{"formula": "Pm-3m YPd3(100) on Fm-3m Cu(100)", "xc": "r2SCAN+rVV10", "work of separation W_sep [J/m²]": 3.54, "minimum distance across the interface d_min [Å]": 2.50, "CPD [eV]": 0.274}
{"formula": "tetragonal SnO2(110) on a tetragonal Ca4Sb2O(001) substrate", "xc": "r2SCAN+rVV10 with HSE06 band edges", "E_v(SnO2) - E_v(Ca4Sb2O) [eV]": -3.50, "E_c(SnO2) - E_c(Ca4Sb2O) [eV]": -2.01}
{"formula": "fcc Al(110) on top of orthorhombic RuSb2(010), fit 3", "xc": "r2SCAN+rVV10", "remark": "this method failed a lab check: work of separation", "work of separation W_sep [J/m²]": 1.72}
{"formula": "orthorhombic P(010) on a cubic Ge(110) substrate", "xc": "r2SCAN+rVV10 with HSE06 band edges", "E_v(P) - E_v(Ge) [eV]": 0.239, "E_c(P) - E_c(Ge) [eV]": -0.0393}
{"formula": "rock-salt MgO(100) on a L-Mg2NF(001) substrate", "xc": "r2SCAN+rVV10 with HSE06 band edges", "E_v(MgO) - E_v(Mg2NF) [eV]": -1.46, "E_c(MgO) - E_c(Mg2NF) [eV]": 1.56}
{"formula": "AuSr deposited on HfO2", "xc": "r2SCAN", "remark": "a learned potential made the glass; this method failed a lab check: effective work function on HfO₂", "effective work function (EWF) [eV]": 3.35}
{"formula": "P63/mcm Ti5Si3(10-10) on I4/mmm BaO2(001)", "xc": "r2SCAN+rVV10", "minimum distance across the interface d_min [Å]": 1.86, "potential step due to the interface dipole [eV]": 0.564}
{"formula": "Fm-3m Ag(100) on F-43m InSb(100)", "xc": "r2SCAN+rVV10 with HSE06 band edges", "remark": "this method failed a lab check: a barrier's change between two metals on one substrate", "electron barrier height [eV]": 0.0209, "hole barrier height [eV]": 0.0679, "measured": "Ag on InSb: Schottky barrier for electrons 0.18 eV"}
{"formula": "Fm-3m Rh(100) on Pnma CaZrO3(100)", "xc": "r2SCAN+rVV10", "remark": "this method failed a lab check: work of separation", "work of separation W_sep [J/m²]": 1.95}
{"formula": "Pbam Bi2Al4O9(100) on Fm-3m SrO(100), fit 2", "xc": "r2SCAN+rVV10", "work of separation W_sep [J/m²]": 0.238, "minimum distance across the interface d_min [Å]": 2.25, "potential step due to the interface dipole [eV]": 0.779}
{"formula": "cubic AgSbF6(110) on a half-Heusler YPtSb(110) substrate", "xc": "r2SCAN+rVV10 with HSE06 band edges", "E_v(AgSbF6) - E_v(YPtSb) [eV]": -3.12, "E_c(AgSbF6) - E_c(YPtSb) [eV]": -0.426}
{"formula": "Cu2HfIn", "sg": "Fm-3m", "xc": "r2SCAN", "formation energy from the elements [eV/atom]": -0.2}